Simulation summary

crystal & space group & case & theory & remark & result \\
\hline
Ru atom inserted into amorphous HfAl₂O₅ & - & total cell charge 0, mean over cells of the lowest-energy site & DD-PBE0 on r2SCAN geometries & not checked against measurements; a learned potential made the glass; the glass settled further in some cells & solution energy (against a free Ru atom) -1.83 eV \\
(100) surface of Si₀.₅Ge₀.₅ in the 2×1 reconstruction with one H at each end of every dimer & - & etch step (*Si)SiF3 + HF(g) → *SiH + SiF4(g) (HF breaking the last Si-Si back bond; once the site has reacted with 2 HF), Si center with initial d(Si–F) = 1.58, 1.59, 1.59 Å and d(Si–Si) = 2.33 Å, breaking the 2.33 Å bond, cell area 1.22 nm² & transition-state theory on RPBE//r2SCAN+rVV10 & r2SCAN+rVV10 missed its lab check on barriers; one random arrangement of the alloy & log10 of the rate of crossing the barrier in s⁻¹ (from the gas at 1 Torr, per free site, 25 °C) -21.6; log10 of the rate of crossing the barrier in s⁻¹ (from the gas at 1 Torr, per free site, 250 °C) -11.2; log10 of the rate of crossing the barrier in s⁻¹ (from the gas at 1 Torr, per free site, 600 °C) -5.5 \\
reaction Ta((CH3)3CN)(N(CH3)2)2(NH2)* → Ta((CH3)3CN)(N(CH3)2)2(NH)* + H* on N-terminated ε-TaN(10-11) & - & - & optB88-vdW//rev-vdW-DF2 & this method puts whole depositions too far uphill & reaction energy (each species adsorbed separately) -1.14 eV \\
beta-silicon nitride & #176 & beryllium interstitial (Beᵢ), at the lowest point of the migration energy curve & HSE06 & a rival form or path lies close; not checked against measurements & relaxation volume (charge +2, Fermi level at the valence band top) 4.9 Å³; relaxation volume (charge +2, Fermi level at the conduction band bottom) 9.3 Å³ \\
polar dissociation of an isolated RuOBr₂ molecule to RuBr₂⁺ and O⁻ by electron impact & - & - & PBE0-D3(BJ)//ωB97X-D3(BJ) & not checked against measurements; a ground state's spin is unsure & thermochemical threshold energy at 0 K 12.00 eV \\
4H-silicon carbide & - & tantalum on the silicon site (TaSi), 4H polytype, charge +1, on the Si site with 4 C at 1.88 to 1.89 Å, atom: Si with 4 C at 1.88 to 1.90 Å, 3.2 Å from the defect & r2SCAN & - & Bader charge of Si (ground state) 2.73 e; change in the Bader charge of Si (from the perfect crystal) 0.00 e \\
gas-phase reaction CoCp(cod) + NH3 → Co(NH2)(cod) + CpH & - & cod: 1,5-cyclooctadiene & ωB97M-V//PBE0-D3(BJ) & not checked against measurements; the products need a change of spin; the barrier from the reactants' complex may be much higher & activation enthalpy at 298 K (one step, from separated reactants) 209.3 kJ/mol; Gibbs energy of activation at 298 K and 1 bar (one step, from separated reactants) 252 kJ/mol; Gibbs energy of activation at 500 K and 1 bar (one step, from separated reactants) 282 kJ/mol; Gibbs energy of activation at 700 K and 1 bar (one step, from separated reactants) 312 kJ/mol \\
gaseous SeH(NHtBu) & - & - & PBE0-D3(BJ) & - & dipole moment 1.73 D; HOMO energy -6.64 eV; calculated HOMO-LUMO gap 6.23 eV; zero-point energy 384.1 kJ/mol; standard entropy at 298 K 376 J/(mol K); harmonic wavenumber of the strongest infrared band 3137 cm-1 \\
initially bare Ir(100), after adsorbing 13.6 H per nm² & - & 1.18 nm² cell & r2SCAN+rVV10 & from a provisional projection & mean H-Ir ICOHP (added H bonded to 2 Ir) -2.22 eV; mean H-Ir bond order ICOBI (added H bonded to 2 Ir) 0.32 \\
S at the Σ9 (221)[11̄0] symmetric tilt grain boundary in fcc Cu & - & substitutional at Cu site, 1.3 solute atoms/nm² & LAK + Landauer transport & the same calculation in r2SCAN missed its lab check on pure metals' clean boundaries; may not be converged & specific resistance added to the clean boundary's 0.158 fΩ m²; specific resistance 0.411 fΩ m²; mean electron reflection probability 31.9 %; Landauer conductance per area 0.7754 ×10¹⁵ S/m² \\
non-crystalline In–Ga–Zn oxide with [In]:[Ga]:[Zn] = 4:1:1 & - & O atom (bonded to 3 In and 1 Zn; 2.80 Å from the defect) at an O vacancy holding one H (charge +1; as H on metal; the missing O was bonded to 2 In, 1 Ga and 1 Zn; nearest metals In at 2.1 Å, Ga at 2.1 Å, In at 2.2 Å, Zn at 2.4 Å and Zn at 3.4 Å) & HSE06 on r2SCAN geometries & such values missed their lab check; a learned potential made the glass & quadrupole coupling C_Q of ¹⁷O -3.90 MHz \\
gas-phase reaction AlCpCl2 → AlCl2 + Cp & - & - & CCSD(T)//PBE0-D3(BJ) & not checked against measurements & reaction enthalpy at 298 K 334.7 kJ/mol \\